Crystal, System, Theory, Remark, Result
"Si(100)-(2×1), with one H on each dimer atom", "etch step (*Si)2(*SiH)SiH + Br2(g) → (*Si)(*SiH)SiHBr + *SiBr (Br2 breaking the Si-Si back bond), 1.18 nm² cell", ωB97M-V//r2SCAN+rVV10, not checked against measurements, "pre-reaction adsorption energy, negative for a bound state -0.21 eV; ΔE from the separated reactants to the product -1.29 eV; lowest reaction energy found among the sites, separated reactants to product -1.44 eV"
a-SiO2 (4.1 OH/nm²), "etch step (*O)3SiF + H2(g) → (*O)2SiHF + *OH (H2 breaking the Si-O back bond), reacting Si: initial d(Si-F) = 1.58 Å, d(Si-O) = 1.60, 1.61, 1.63 Å, 1.63 Å bond broken, 1.45 nm² supercell", HSE06-D3(BJ)//r2SCAN+rVV10 with a CCSD(T) cluster correction, "not checked against measurements; one patch of a glass that a learned potential made; one site of one small amorphous model; the reference surface relaxed to a lower form; the surface is metastable, as it has a lower form", pre-reaction adsorption energy (negative = favorable) -0.07 eV; reaction energy ΔE_r (product relative to isolated reactants) 0.16 eV
Si0.5Ge0.5(100) (2×1) reconstruction with one H on each atom of the dimers, "etch step (*Ge)(*GeH)(*Si)SiH + H2O2(g) → (*Ge)(*Si)SiH(OH) + *GeH(OH) (H2O2 breaking the Si-Ge dimer bond), starting geometry around one Si atom: bonds of 1.49 Å (Si-H), 2.36 Å (Si-Si), 2.40 and 2.45 Å (Si-Ge), in a cell of 1.22 nm²", RPBE//r2SCAN+rVV10, not checked against measurements; one random arrangement of the alloy, "pre-reaction adsorption energy, negative for a bound state 0.10 eV; ΔE from the separated reactants to the product -3.85 eV"